hybrid DFT (HSE06) run on In₃GaSe₃S (#156) finished: calculated bandgap energy = 1.2 eV
PBE0@PBE run on Bi₂Sb₂SeTe₂S₃, sheet finished: calculated bandgap energy = 1.4 eV